Calculated properties

LDA run on Ni₂B (I4/mcm), +6.75% shear strain between [001] and [100] finished: DOS near E_F (about ±0.2 eV) = 0.606 states/eV per atom
HSE06+D3 run on C₂₈H₂₄N₂O₄Te₄ (P1̄) finished: calculated bandgap energy = 1.53 eV
SevenNet-0 (machine-learned potential) run on KBe4As2P (C2/m) finished: compression modulus = 44 GPa
MACE-MPA-0 (machine-learned potential) run on CsYbO₂ (R3̄m) (remark: doubtful: it relaxed to a cell whose proportions differ from the given one's by over 8%) finished: compression modulus = 54 GPa
rVV10 run on C2N4O4Te3 (C2/c) finished: average volume per atom = 17.3 A^3/atom
TASK run on CsSe₃ (P1̄), +2.4% uniaxial strain along [001] finished: calculated bandgap energy = 1.59 eV
revM11 run on In₅P₂As₂Sb (C2) finished: calculated bandgap energy = 4.48 eV
HSE06 run on Ni₄InSn₂Sb (I4/mmm) finished: average volume per atom = 17.6 A^3/atom
rVV10 run on C₄H₈N₁₀O₈ (P1̄), +1.6% biaxial strain in the (010) plane finished: calculated E_g (direct) = 2.592 eV
SevenNet-l3i5 (machine-learned potential) run on KOH (R3m) (remark: doubtful: the cell is unstable against strain in DFT) finished: stiffness matrix element C44 = 14.25 GPa, Poisson's ratio from the Hill-averaged bulk and shear moduli = 0.348
LDA run on Pt₅InGe (P4/mmm) finished: calculated bandgap energy = 0.00 eV
M06-SX run on CaPuO₄ (R3̄m) finished: magnetic moment = 0.33 Bohr magnetons per atom
r2SCAN run on Pu (Fddd), +1.2% biaxial strain in the (010) plane finished: b lattice parameter = 5.513 Å, ρ = 23.15 g/cm3, mean nearest-neighbour distance = 2.398 Å, shortest Pu–X distance (X in the first shell) = 2.398 Å, d_max from Pu to its first coordination shell = 2.398 Å, ε_⊥ (normal to the (010) plane) = -1.120 %; vs measured: unstrained Pu (γ, face-centered orthorhombic, Fddd): density = 17.14 g/cm³
HSE06 run on SrZnC2O6 (R-3) finished: unit-cell parameter a = 4.910 Å, c-axis length = 16.80 Å, ρ = 3.877 g/cm3, mean nearest-neighbour distance = 1.489 Å
rVV10 run on GeBi₂Te₄ (R3̄m), +2% biaxial strain in the (10-10) plane, other dimensions held finished: direction-averaged hole mass m_h (harmonic mean) = 0.174 mₑ, energy relative to the unstrained structure = 6.327 meV/atom, average in-plane normal stress (+ tensile, − compressive) = 1.381 GPa
MACE-MPA-0 (machine-learned potential) run on ordered Y₂Si₂.₅Ge₀.₅ (C2/m), +1% uniaxial strain along [001] finished: average volume per atom = 20.5 A^3/atom
PBEsol run on ordered Na₀.₈Li₀.₂I (R3̄m), +1% biaxial strain in the (11-20) plane finished: m_e* = 0.26 mₑ
PBEsol run on BaTlO3 (Pm-3m) finished: Poisson's ratio from the Hill-averaged bulk and shear moduli = 0.290, longitudinal wave velocity of the polycrystalline aggregate = 4.609 km/s, isotropic aggregate V_S = 2.506 km/s, Debye temperature from elastic constants = 332.9 K
r2SCAN run on CaSnTeO₆ (P312) finished: direction-averaged hole mass m_h (harmonic mean) = 3.550 mₑ
PBEsol run on USn₃ (P4/mmm), +1.5% biaxial strain in the (110) plane finished: DOS near E_F (about ±0.4 eV) = 1.658 states/eV per atom, energy relative to the unstrained structure = 5.503 meV/atom, average in-plane normal stress (+ tensile, − compressive) = 2.369 GPa
HSE03 run on SnCdTe2 (R3m) finished: calculated E_g (direct) = 1.510 eV
r2SCAN run on In₂ScAl₅N₈ (Cm) finished: static k value = 9.9
MACE-MPA-0 (machine-learned potential) run on YV₂Al₄ (I4/mmm) finished: compression modulus = 104 GPa
HSE06 run on Mg₅Hg₂Se₇ (R3m) finished: average volume per atom = 27.2 A^3/atom
r2SCAN run on Ge₃Sn₆C (R3m) finished: DOS near E_F (about ±0.2 eV) = 0.123 states/eV per atom
PBEsol run on Nb₂CoCu (I4/mmm), -3% uniaxial strain along [110] finished: calculated bandgap energy = 0.00 eV
rVV10 run on C₆H₉GaF₃NO (P2₁/c) finished: lowest optical phonon frequency at Γ (imaginary shown as negative) = 38.83 1/cm
TM run on TiRu₂Si (Fm3̄m), +1% uniaxial strain along [110] finished: average volume per atom = 13.3 A^3/atom
LDA run on MnIr3O8 (R-3m), +2% uniaxial strain along [11-20], other dimensions held finished: DOS near E_F (about ±0.4 eV) = 0.692 states/eV per atom, spin polarization near E_F = -0.05 %, largest on-site spin moment = 2.848 μ_B
HSE06 run on Fe₄IrPdGe₂ (P4̄m2) (remark: doubtful: it relaxed to a cell whose proportions differ from the given one's by over 8%) finished: magnetic moment = 1.48 Bohr magnetons per atom
AM05 run on ScHfAl₄ (F4̄3m) finished: optical reflectivity at a wavelength of 589 nm = 64.61 %, index of refraction at 589 nm = 3.813, extinction coefficient at 589 nm = 4.465, index of refraction at 193 nm = 0.825, extinction coefficient at 193 nm = 2.910
PET-MAD-S 1.6 (machine-learned potential) run on Zn5HgSSe5 (R3) finished: stiffness matrix element C44 = 20.86 GPa, Poisson's ratio from the Hill-averaged bulk and shear moduli = 0.315, longitudinal wave velocity of the polycrystalline aggregate = 4.057 km/s, isotropic aggregate V_S = 2.111 km/s, Debye temperature from elastic constants = 246.4 K